First-principles data

- a shorted capacitor of polar (Pca21) ZrO2 (001) between N-ended WN(0001) electrodes, 8 cation planes thick, NiAs-type WN strained to fit the film, abrupt single-domain model, polarization counted from cubic fluorite: PBEsol on r2SCAN+rVV10 geometries (remark: not checked against measurements; the electrode is strained by up to 6.8%; an electrode reconstructed) internal electric field along the film normal (positive along the polarization) 11.3 MV/cm
- polar o-phase (Pca21) Hf0.5Zr0.5O2 (111) layer between two grounded Rh (111) contacts, 6 cation planes thick, ordered alloy, fcc Rh strained to fit the film, abrupt single-domain model, polarization counted from cubic fluorite, with 1/2 F added for each outermost cation at its top interface, polarized away from the top interface: LDA on r2SCAN+rVV10 geometries (remark: not checked against measurements) internal electric field along the film normal (positive along the polarization) 0.5 MV/cm
- a shorted capacitor of wurtzite Al0.67Sc0.33N (0001) between Mo(110) electrodes, 8 cation planes thick, ordered alloy with zigzag chains of the rarer cation, bcc Mo strained to fit the film, abrupt single-domain model, with Nb in place of the metal of the electrode's first plane at its top interface, polarized away from the top interface: RPBE on r2SCAN+rVV10 geometries (remark: not checked against measurements) internal electric field along the film normal (positive along the polarization) 4.1 MV/cm
- short-circuited W(110)/Hf0.5Zr0.5O2(001)/W(110) capacitor with a polar Pca2_1 film, 8 cation planes thick, ordered alloy, bcc W strained to fit the film, abrupt single-domain model, polarization counted from cubic fluorite, with 1 O removed for each outermost cation at its top interface, polarized away from the top interface: RPBE on r2SCAN+rVV10 geometries (remark: not checked against measurements) internal electric field along the film normal (positive along the polarization) 3.3 MV/cm
- a shorted capacitor of polar (Pca21) Hf0.5Zr0.5O2 (001) between Ti-ended TiN(111) electrodes, 8 cation planes thick, ordered alloy, rock-salt TiN strained to fit the film, abrupt single-domain model, polarization counted from cubic fluorite, with Ta in place of the metal of the electrode's first plane at its top interface, polarized away from the top interface: r2SCAN+rVV10 (remark: not checked against measurements; the film became distorted at an interface) internal electric field along the film normal (positive along the polarization) -3.4 MV/cm
- monoclinic P21/c HfO2 (001) film sandwiched between short-circuited Rh(110) electrodes, 8 cation planes thick, clamped to the polar phase's lattice, twofold axis a along the polar phase's long axis, fcc Rh strained to fit the film, abrupt single-domain model: TASK on r2SCAN+rVV10 geometries (remark: not checked against measurements) absolute value of the out-of-plane field Ez in the film 0.0 MV/cm
- polar o-phase (Pca21) Hf0.5Zr0.5O2(001) with RuAl(110) top and bottom contacts shorted together, 8 cation planes thick, ordered alloy, CsCl-type RuAl strained to fit the film, abrupt single-domain model, polarization counted from cubic fluorite, with 1/2 O removed for each outermost cation at its top interface, polarized away from the top interface: PBEsol on r2SCAN+rVV10 geometries (remark: not checked against measurements) internal electric field along the film normal (positive along the polarization) 2.0 MV/cm
- short-circuited TiN(111)/Al0.86B0.14N(0001)/TiN(111) capacitor with a wurtzite film and Ti-terminated electrodes, 8 cation planes thick, ordered alloy with zigzag chains of the rarer cation, rock-salt TiN strained to fit the film, single domain: LDA on r2SCAN+rVV10 geometries (remark: not checked against measurements; an interface reacted) internal electric field along the film normal (positive along the polarization) 2.2 MV/cm
- shorted capacitor of wurtzite Al0.67Sc0.33N (0001) on Pt(111) and under Zr-ended ZrN(111), 8 cation planes thick, ordered alloy with zigzag chains of the rarer cation, fcc Pt and rock-salt ZrN strained to fit the film, abrupt single-domain model, polarized toward the top interface: RPBE on r2SCAN+rVV10 geometries (remark: not checked against measurements) internal electric field along the film normal (positive along the polarization) -6.8 MV/cm